At the HSE06 level, B2 Co2 La1 (I4/mmm, tetragonal) (under an applied pressure of 3 GPa) shows a density of states within about 0.2 eV of the Fermi level of 0.272 states/eV per atom.
According to r2SCAN, C4 Si1 Ta1 Zr2 (P3m1, trigonal) ((11-20) plane strained biaxially by -1.5%) has a lattice constant a of 3.381 Å, a lattice constant c of 11.22 Å, a density of 6.477 g/cm³, a mean distance to the nearest neighbour of 2.022 Å, a shortest distance from C to its first shell of neighbours of 1.948 Å and a longest distance from C to its first shell of neighbours of 2.174 Å.